Calculated properties

crystal & theory & excess volume per area, ΔV/A [Å] & shortest aluminum-aluminum distance [Å] & minimum Al-Zr distance [Å] & shortest zirconium-zirconium distance [Å] \\
\hline
asymmetric 85° grain boundary (3 2 -5)/(-2 1 -13) in D023 Al3Zr & r²SCAN & 0.17 & 2.52 & 2.72 & 3.01 \\